| crystal | symmetry | case | functional | remark | net magnetic moment [μB per atom] | measured |
|---|---|---|---|---|---|---|
| Ag₂CdVTe₄ | I4̄2m, #121 | uniaxial [001] strain of -0.5% | r2SCAN | - | 0.13 | - |
| Fe3Zn | Pm-3m | - | r2SCAN | - | 1.95 | - |
| K2MnCl4Br2 | I4/mmm | - | r2SCAN | - | 0.33 | - |
| Ca2Co3Au | R-3m | +2% biaxial strain in the (10-10) plane | BLYP | - | 0.61 | - |
| Ni₃Cu₂Pt | C2/m, #12 | - | AM05 | - | 0.26 | - |
| MnIrRhSn | Pmmm, #47 | constrained to the MnCoIrSn lattice | LDA | - | 0.95 | - |
| Cu₂FeSiSe₄ | Fmm2, #42 | - | HSE06 | - | 0.00 | - |
| Mg₂Co₃Ga | R3̄m, #166 | +2% biaxial strain in (0001), no Poisson relaxation | HSE06 | - | 0.98 | - |
| Co₂PtNi | I4/mmm, #139 | biaxially strained by -1% in the (100) plane | PBEsol | - | 1.14 | - |
| HfMnAuRh | F4̄3m, #216 | constrained to the HfMnRuRh lattice | SCAN | - | 1.16 | - |
| Sc2MnFeAu8 | I4/mmm | - | rVV10 | - | 0.58 | - |
| V2MoWO10 | P-4 | - | HISS | not the ground state | 0.14 | - |
| GdSnN | P4/nmm, #129 | - | MS-PBEl | - | 2.20 | - |
| Gd3MoO6 | R-3 | - | HSE06 | doubtful: the run may have ended in a false, metastable or unconverged electronic or spin state | 2.20 | - |
| EuAuGe | P-6m2 | - | r2SCAN | - | 2.30 | - |
| Ir₂Ni | P3̄m1, #164 | uniaxial [112̄0] strain of +2% | rMS-RPBEl | - | 0.12 | - |
| MnInAl | P4₂/mmc, #131 | - | v2-sregTM | not the ground state | 0.63 | - |
| CoCuAl₂ | Fm3̄m, #225 | constrained to the IrCuAl₂ lattice | optB88-vdW | doubtful | 0.00 | - |
| Heusler TiCo₂Al | - | ε = +2% along [110], all other strain components zero | PBEsol | - | 0.25 | unstrained TiCo2Al (L2_1, Fm-3m): saturation moment per atom 0.175 μB |
| Cs2VMnF6 | Fm-3m | - | LAK | - | 0.20 | - |
| Sr₂MnSnO₆ | I4/m, #87 | biaxially strained by -1.2% in the (001) plane | PBEsol | - | 0.30 | - |
| Mo₂TiTe₆ | R3̄, #148 | constrained to the Hf₂TiTe₆ lattice | r2SCAN | - | 0.47 | - |
| Na₂TiCrSe₄ | P2/m, #10 | - | HSE06 | - | 0.50 | - |
| WRuCoNi | Pmmm, #47 | - | MS-B86bl | - | 0.25 | - |